Calculated properties

[revTPSS] GeBr4 in P21/c, at 2 GPa: calculated direct band gap = 3.103 eV
[HSE06] KNaGa2Te4 in I422: calculated direct band gap = 1.324 eV